DFT results

DD-r2SCAN run on bixbyite indium sesquioxide, selenium at the oxygen position, total magnetic moment 0 μB for q = +4 and 1 μB for q = +3 (remark: it has rearranged away from the named sites; one charge is never the lowest (negative U)) finished: transition level (4+/3+) above Ev = 2.41 eV, transition level (4+/3+) below Ec = 1.11 eV
HSE06 run on C dangling bond (backed by three Si) with added OH near the interface of Al2O3 on 4H-SiC(0001), 1.1 Å inside 4H-SiC from interface 2, Al₂O₃/4H-SiC on the (0001̄) C face (remark: one site in one model; the site was built around H, so may be tight; a lower structure may be missing; the passivant also bonds to other atoms; its depth differs with its charge; not checked against measurements) finished: BE relative to a free OH radical (positive = bound), charge state 0 initial and final = 2.75 eV, binding energy (positive if bound) relative to a free OH radical (Fermi level at mid-gap of 4H-SiC) = 2.44 eV, binding energy (positive if bound) relative to a free OH radical (Fermi level at the CBM of 4H-SiC) = 0.88 eV
r2SCAN on HSE06 geometries run on A-lanthanum(III) oxide, zirconium–yttrium defect pair (Zr_La–Y_La), charge 0, spin 1/2, about Cs symmetry, nucleus: La with 7 O at 2.38 to 2.68 Å, 4.0 Å from the atom with the most spin, mean of 2 alike (remark: this charge is never the stable one; the isotropic part lacks core polarization) finished: isotropic part of the ¹³⁹La hyperfine tensor = 15.2 MHz, axial component T of the ¹³⁹La A-tensor (A∥ = a_iso + 2T) = 0.46 MHz
r2SCAN run on InAlP₂ in space group P-4m2 doped to 6.8×10²⁰ cm⁻³ with Se on the P sublattice (3.12% of sites), long-range-ordered alloy, regularly spaced neutral dopants, constrained to the pristine r2SCAN cell, no SO coupling (remark: the same calculation in HSE06 missed its lab check; the sampled k-points may miss some valleys) finished: conductivity effective mass of the undoped host with an equal electron concentration in jellium = 0.427 m_0, bare plasma energy of the jellium-doped host at the same electron density = 1.48 eV
LAK on r2SCAN geometries run on amorphous indium gallium zinc oxide with an atomic ratio of In:Ga:Zn = 2:3:1, H atom (of a hydroxyl; nearest O at 0.989 and 1.70 Å; its O has Ga at 1.87 Å (which has 4 O), In at 2.19 Å (6 O)) at interstitial H (charge -1; as a hydroxyl; nearest metals Ga at 2.5 Å, In at 2.7 Å, In at 2.8 Å, In at 3.0 Å and Ga at 3.0 Å) (remark: such values missed their lab check, which had only other elements; a learned potential made the glass; it may ionize in a larger cell; metals trap two of the electrons, and in HSE06 such forms are almost never as stable as charge +1) finished: ²H C_Q = 0.214 MHz, asymmetry parameter η of the electric field gradient tensor = 0.06
LDA run on tetragonal P42/nmc Hf₀.₂₅Zr₀.₇₅O₂ with Sr substituting 6.25% of the cation sites and charge-compensating vacancies on 3.12% of the O sites, cell and ions relaxed to zero stress, single Zr₂₃Hf₇Sr₂O₆₂ SQS cell (remark: the same calculation in r2SCAN+rVV10 missed its lab check; the tetragonal cell is distorted, and is tetragonal only on average; nearer to cubic than to tetragonal) finished: mean static dielectric constant at fixed strain = 34.9, lowest principal static dielectric constant at constant strain = 28.1, middle principal static relative permittivity at fixed strain = 29.0, largest principal static dielectric constant at fixed strain = 47.5
B2GP-PLYP-D3(BJ)//ωB97X-D3(BJ) run on gaseous PtCl2(PMe3), name: dichloro(trimethylphosphine)platinum (remark: not checked against measurements) finished: vertical ionization energy = 8.34 eV, adiabatic ionization energy = 8.10 eV, E(neutral) − E(anion) with both at the neutral equilibrium geometry = 1.04 eV, adiabatic electron affinity = 1.55 eV, anion vertical detachment energy = 2.80 eV
PBEsol on r2SCAN+rVV10 geometries run on superlattice of alternating (100) layers of anatase TiO₂ and HfO₂, 2 and 1 cation planes in turn, stress-free, space group Imma, the ideal anatase cell's axes (remark: not checked against measurements; functionals give different space groups) finished: site-averaged aa component of the Ti Born effective charge tensor = 6.18 e, average Z*bb(Ti) = 6.24 e, mean titanium Born dynamical charge along c = 5.65 e, site-averaged aa component of the Hf Born effective charge tensor = 6.11 e, average Z*bb(Hf) = 5.43 e, mean hafnium Born dynamical charge along c = 5.15 e
PBEsol ΔSCF on r2SCAN+rVV10 geometries run on fully oxygen-covered TiN(111), with the O adatoms extending the N sublattice and a third of them carrying H, C atom (in C12H35HfN4; bonded to 2 H, N and C; one of 4 alike) of reacted Hf(NEtMe)4 (turned into C12H35HfN4 (with H3 from the slab, on O)), θ = 0.62 nm⁻² (remark: its lab check passed, but had no case like this; an idealized termination; other products may be lower; the hole is probably overscreened in this small cell) finished: binding energy of the C 1s photoemission line (zero at the Fermi level, calibrated using one measured line) = 287.19 eV
harmonic transition-state theory on r2SCAN+rVV10//rev-vdW-DF2 run on H₂O* → OH* + H* on Rh(111) precovered with 1.3 hfac nm⁻², 1.57 nm² cell, hfac: hexafluoroacetylacetonate (remark: the same calculation in rev-vdW-DF2 missed its lab check on clean surfaces' barriers; the slab's lower magnetic state isn't used) finished: lg(k_fwd/s⁻¹) at 200 °C = 1.0, lg(k_fwd/s⁻¹) at 300 °C = 3.2, lg(k_fwd/s⁻¹) at 400 °C = 4.7, log10 of the reverse rate constant in s⁻¹ at 300 °C, per site at unit coverages = 5.0
HSE06//r2SCAN+rVV10 run on N adsorbed on clean InP(110), coverage 2.7 nm⁻², removal of one surface atom as In(g), cell area 1.47 nm² (remark: not checked against measurements; a rebuilt layer, which a real surface needn't reach; an upper bound) finished: lowest-energy removal cost among the sites examined, any ligands taken off the surface = 3.68 eV
r2SCAN run on 4H-silicon carbide, fluorine–aluminum defect pair (F_C–Al_Si), 4H stacking, q = 0, on lattice sites C (4 × Si, d = 1.89 Å) and Si (4 × C, d = 1.89–1.90 Å) finished: q_Bader(C) averaged over 2 atoms 3.2 Å from the defect center = -2.67 e, q_Bader(Si) averaged over 2 atoms 3.6 Å from the defect center = 2.73 e, Si Bader charge (one atom, 3.8 Å from the defect center) = 2.74 e, C Bader charge (one atom, 3.9 Å from the defect center) = -2.73 e, Si Bader charge (one atom, 5.4 Å from the defect center) = 2.71 e
PBEsol on HSE06 geometries run on diamond cubic silicon, tellurium–bismuth defect pair (Te_Si–Bi_Si), charge 0, spin 1/2, about C3v symmetry, nucleus: Bi with 3 Si at 2.62 to 2.63 Å and 1 Te at 3.21 Å, part of the defect, 3.99 Å from the atom with the most spin (remark: probably depends on the cell's size; rough, as it's sensitive to the k-mesh; the isotropic part lacks core polarization) finished: A_iso(²⁰⁹Bi) = -29.5 MHz, b for ²⁰⁹Bi (A∥ = a + 2b) = 2.73 MHz
LDA on r2SCAN+rVV10 geometries run on freestanding Hf₀.₅Zr₀.₅O₂ membrane with (1̄11) faces and 6 cation layers, derived from the monoclinic P21/c polymorph, Hf and Zr on alternating cation planes, unpassivated surfaces, 2 Sm_Hf and 1 V_O per 44 Å² supercell, dopants in the first (outermost) cation layer (remark: the same calculation in r2SCAN+rVV10 missed its lab check) finished: Sm segregation energy relative to the central layer of the film, negative for favorable segregation = -1.207 eV per Sm
r2SCAN on r2SCAN+rVV10 geometries run on pristine W(110), Cl atom (bonded to Zr, and to 3 W of the surface) of intact adsorbed ZrCl4, θ = 0.88 nm⁻² (remark: partly dissociated, with a bond stretched by over 18%) finished: ground-state partial charge on Cl from Bader analysis = -0.68 e, q_Bader(Cl) with the core hole (hole charge included) = -0.14 e, increase in the adsorbate's Bader electron population with the core hole (an overestimate of the charge transfer) = 0.57
ωB97M-V/SMD//B3LYP-D4 run on aqueous oxidation of the Si-H bond of Si-H on the dimer of a nine-atom cage cut from Si(100) and capped with H (a cluster model of silicon) by H2O2 with HCl, +3 explicit H2O, [preassociated etchant] = 1 M, one-step oxidation (remark: this method missed its lab check; probably too high, as this functional overestimates saddles with a long O-O bond) finished: largest free energy barrier at 25 °C measured from the reactants or any preceding minimum = 134.6 kJ/mol, decadic logarithm of the Eyring–Polanyi rate per bond in s⁻¹ at 25 °C with the pre-formed etchant complex at 1 mol dm⁻³ = -10.8